{"formula": "AgHg2InS4(010) slab", "sg": "Cm", "case": "8.2 Å thick", "xc": "r²SCAN+D3(BJ)+SOC", "remark": "doubtful: it includes the strain energy of another functional's geometry", "specific surface energy [J/m2]": 0.4}
{"formula": "cementite-type Cr3C(001) slab", "case": "4.5 Å thick", "xc": "r²SCAN+rVV10", "specific surface energy [J/m2]": 3.3}
{"formula": "SrSiV2O8(10-10) slab", "sg": "P-3", "case": "9.2 Å thick", "xc": "BEEF-vdW", "remark": "doubtful: it includes the strain energy of another functional's geometry", "specific surface energy [J/m2]": 0.7}
{"formula": "YPd2Au8(100) slab", "sg": "C2/m", "case": "21.6 Å thick", "xc": "WC", "remark": "doubtful: it includes the strain energy of another functional's geometry", "specific surface energy [J/m2]": 1.5}
{"formula": "Ti2NbCN2", "sg": "I4mm", "case": "(100) surface, 6.1 Å film", "xc": "BLYP", "remark": "doubtful: it includes the strain energy of another functional's geometry", "specific surface energy [J/m2]": 2.4}
{"formula": "zinc(II) bromide (ZnBr2)", "sg": "I-42d", "case": "(110) facet, 10.2 Å thick", "xc": "r²SCAN", "specific surface energy [J/m2]": 0.2}
{"formula": "HfNb2Si2", "sg": "P4/mbm", "case": "(101) surface, 10.8 Å film", "xc": "r²SCAN", "specific surface energy [J/m2]": 2.7}
{"formula": "NiGaO3(001) slab", "sg": "R-3", "case": "8.8 Å thick", "xc": "r²SCAN", "specific surface energy [J/m2]": 1.0}
{"formula": "Pd2Ni3GeSi3(010) slab", "sg": "Amm2", "case": "16.1 Å thick", "xc": "HSEsol", "remark": "doubtful: it includes the strain energy of another functional's geometry", "specific surface energy [J/m2]": 1.8}
{"formula": "MoNi2Zn(110) slab", "sg": "P4/mmm", "case": "5.6 Å thick", "xc": "r²SCAN", "specific surface energy [J/m2]": 2.5}
{"formula": "CsKNa2Te2(10-10) slab", "sg": "P-3m1", "case": "9.3 Å thick", "xc": "AM05", "remark": "doubtful: it includes the strain energy of another functional's geometry", "specific surface energy [J/m2]": 0.5}
{"formula": "Mg4LaIr2(100) slab", "sg": "P4_2/mnm", "case": "4.2 Å thick", "xc": "HSE", "remark": "doubtful: it includes the strain energy of another functional's geometry", "specific surface energy [J/m2]": 1.2}
{"formula": "MgLa2(100) slab", "sg": "Cmcm", "case": "3.8 Å thick", "xc": "r²SCAN+D4", "specific surface energy [J/m2]": 0.9}
{"formula": "IrRhAl4(010) slab", "sg": "C2/m", "case": "3.6 Å thick", "xc": "MACE-MPA-0 (machine-learned potential)", "specific surface energy [J/m2]": 1.6}
{"formula": "Rb4IrO4", "sg": "C2/m", "case": "(010) surface, 12.9 Å film", "xc": "LDA", "remark": "doubtful: it includes the strain energy of another functional's geometry", "specific surface energy [J/m2]": 0.7}
{"formula": "gamma-zirconium monohydride(101) slab", "sg": "P4_2/mmc", "case": "8.1 Å thick", "xc": "LDA", "specific surface energy [J/m2]": 1.8}